| Compound | Space group | Case | Functional | Formation energy [eV/atom] |
|---|---|---|---|---|
| LiNbFeAl | F-43m | - | r2SCAN | -0.1 |
| triclinic Sn₂GeAs₄ | P-1, #2 | - | r2SCAN+rVV10 | 0.0 |
| monoclinic In₂SnO₅ | Cc, #9 | spin polarisation off | r2SCAN | -1.8 |
| tetragonal Zn₃Fe₂Ga₄Te₁₂ | I-42m, #121 | - | r2SCAN+rVV10 | -0.3 |